Calculated properties

According to rev-vdW-DF2, the Langmuir–Hinshelwood reaction between C₆H₆* and O* giving cyclo[CCHCHCHCHCH]* and OH* on Ru(10-15) (remark: this method missed its lab check) has an activation barrier from reactants adsorbed at infinite separation of 1.42 eV.
According to r²SCAN ΔSCF on r²SCAN+rVV10 geometries, a C atom (bonded to 3 H and C; 2.3 Å above the adsorbate-free surface's top heavy atom) of intact adsorbed InEt3 on α-cristobalite SiO₂(101) surface with 4.9 single silanol groups per nm² (coverage 0.61 per nm²) (remark: not checked against measurements) has a core-level C 1s binding-energy shift (relative to C bonded to 3 H and C in gaseous InEt3) of -0.28 eV, an initial-state part of the C 1s shift (relative to C bonded to 3 H and C in gaseous InEt3) of 0.37 eV and a final-state (screening) part of the C 1s shift (relative to C bonded to 3 H and C in gaseous InEt3) of -0.65 eV.